Calculated properties

According to r2SCAN, Ac2YLiS5 [Cmc2_1] has a field gradient Vzz (Li) of 0.198 ×10²¹ V/m², a field gradient's asymmetry (Li) of 0.29, a quadrupole coupling size (Li) of 0.191 MHz, a highest NQR line (Li) of 0.097 MHz, a field gradient Vzz (Y) of -3.94 ×10²¹ V/m² and a field gradient's asymmetry (Y) of 0.97.

At the r2SCAN+rVV10 level, Li3CmI6 [C2] shows a theoretical band gap with spin-orbit coupling of 2.13 eV.

At the r2SCAN level, PtRh6Fe [P4/mmm] shows a magnetic moment of 0.00 μB/atom.

At the r2SCAN level, Zr4CuAl2 [I4mm] shows a mean Bader charge (Zr) of 0.70 e, a mean Bader charge (Cu) of -1.17 e and a mean Bader charge (Al) of -0.81 e.

According to r2SCAN, Mg3Sc2Ca [P4/mmm] has a theoretical band gap of 0.00 eV.

According to r2SCAN+U, CsVO5P [P2_12_12_1] has a field gradient Vzz (Cs) of -3.54 ×10²¹ V/m², a field gradient's asymmetry (Cs) of 0.73, a quadrupole coupling size (Cs) of 0.294 MHz, a highest NQR line (Cs) of 0.059 MHz, a field gradient Vzz (V) of 8.05 ×10²¹ V/m² and a field gradient's asymmetry (V) of 0.06.

According to r2SCAN+rVV10, Nb2Sb2S7 [Imm2] has a volume of 25.4 Å³/atom.

According to r2SCAN, Zn2BaLi2Si2 [R-3m] has an interband ε2 (0.5 eV) of 6.2, an interband ε2 (0.75 eV) of 11, an interband ε2 (1 eV) of 9.6, an interband ε2 (1.25 eV) of 11, an interband ε2 (1.5 eV) of 11 and an interband ε2 (2 eV) of 8.1.

At the r2SCAN level, Ag2SrGeSe2S2 [C2] shows an electrons per atom (filled shells, Ag 4d) of 9.8, a band centre from the valence band top (filled shells, Ag 4d) of -4.39 eV, an electrons per atom (filled shells, Ge 4s) of 1.2, a band centre from the valence band top (filled shells, Ge 4s) of -11.15 eV, an electrons per atom (filled shells, Ge 4p) of 2.2 and an electrons per atom (filled shells, Se 4p) of 4.8.

At the r2SCAN level, Cu4NiSi2S7 [P1] shows a bulk modulus of 88 GPa.

According to r2SCAN+U+rVV10, NaFe2I8 [C2/m] has a nearest neighbours (Fe–I) of 2.55 Å and a nearest neighbours (Na–I) of 3.12 Å.

At the r2SCAN level, BiIn6Mg2 [C2/m] shows a width of hyperbolic range of 0.00 eV and a mean interband ε2 from 800 to 2500 nm of 93.

According to r2SCAN, Sc5Sb [Cmmm] has a resistivity times mean free path along worst axis of 23.5 ×10⁻¹⁶ Ω m² and a spin polarisation of current of -3 %.

According to r2SCAN, Sc6P3SeS2 [C2/m] has a states at the Fermi level per eV per atom of its element (Sc 3d) of 0.62, a states at the Fermi level per eV per atom of its element (P 3p) of 0.058, a states at the Fermi level per eV per atom of its element (Se 4p) of 0.073 and a states at the Fermi level per eV per atom of its element (S 3p) of 0.063.

At the HSE06 level, BeKF3 [P2_12_12_1] shows a theoretical least direct gap of 9.43 eV and a theoretical band gap with spin-orbit coupling of 9.40 eV.

According to r2SCAN, Al4Zn3Ba2Ge [P-4m2] has a unscreened plasma energy of free electrons of 3.76 eV, a least unscreened plasma energy over polarisations of 2.51 eV, a lowest plasmon of 11.58 eV, a plasmonic quality −ε1/ε2 at 633 nm of 0.10, a sunlight absorbed by an opaque piece of 40 % and a daylight through a 10 nm film of 22 %.

At the r2SCAN level, CrV3Ti2 [R-3m] shows a formation energy of 0.07 eV/atom.

At the r2SCAN+U level, WLa2LiO6 [P2_1/c] shows a theoretical band gap of 1.66 eV.

At the r2SCAN level, Ir2BaGeB [I4mm] shows an elastic constant (C11) of 226 GPa, an elastic constant (C12) of 86.2 GPa, an elastic constant (C13) of 46.9 GPa, an elastic constant (C33) of 102 GPa, an elastic constant (C44) of 39.8 GPa and an elastic constant (C66) of 110 GPa.

At the HSE06 level, NiSb2O4 [P4_2/mbc] shows a theoretical band gap of 3.01 eV.

At the r2SCAN level, TiP2 [P4/nmm] shows a states at the Fermi level per eV per atom of its element (Ti 3d) of 0.57 and a states at the Fermi level per eV per atom of its element (P 3p) of 0.23.

According to r2SCAN, MoTa4As4 [I4/m] has an electrons per atom (filled shells, Ta 5d) of 4.1, a band centre from the Fermi level (filled shells, Ta 5d) of -2.87 eV, an electrons per atom (filled shells, Mo 4d) of 5.3, a band centre from the Fermi level (filled shells, Mo 4d) of -2.84 eV, an electrons per atom (filled shells, As 4s) of 1.6 and a band centre from the Fermi level (filled shells, As 4s) of -11.66 eV.

According to r2SCAN+rVV10, Pb3Te2Cl2 [C2/m] has a band centre from the valence band top (filled shells, Te 5p) of -1.78 eV, an electrons per atom (filled shells, Cl 3p) of 5.5 and a band centre from the valence band top (filled shells, Cl 3p) of -3.51 eV.

According to r2SCAN, Pu2MnN2Te2 [C2/m] has a formation energy of -1.29 eV/atom.